Calculated properties

the reaction W(CH3)* → W* + CH3* on Si-terminated tetragonal WSi2(112) precovered with 4.8 CH per nm², 1.24 nm² cell by r2SCAN+rVV10//rev-vdW-DF2 (remark: the same calculation in rev-vdW-DF2 missed its lab check on clean surfaces' barriers; the surface itself rearranges; only an estimate, as no saddle converged) => forward activation barrier from the adsorbed reactant 1.56 eV, ETS(covered) − ETS(clean), both relative to the gas phase 1.07 eV
SiHI3* dissociation to SiI3* and H* on Mo/Si-terminated t-MoSi2(110) by optB88-vdW//rev-vdW-DF2 (remark: the same calculation in rev-vdW-DF2 missed its lab check; it probably has a faster way to split) => forward activation barrier from the adsorbed reactant 0.60 eV, transition-state energy relative to the gas-phase reactant -2.47 eV